First-principles data

NbTa$_2$C$_3$ (space group No. 71), (010)-oriented surface, 9.0-Å-thick slab / PBE+rVV10L / calculated band gap: 0.00 eV
GeSi$_2$N$_4$ (space group No. 11), (010)-oriented surface, 7.4-Å-thick slab / PBE0@PBE / calculated band gap: 3.11 eV
Sn$_2$MgO$_3$ (space group No. 11) / PBE0@PBE / calculated band gap: 2.11 eV
HfZrS4 (space group C2/m) / DFT-LDA / calculated band gap: 0.77 eV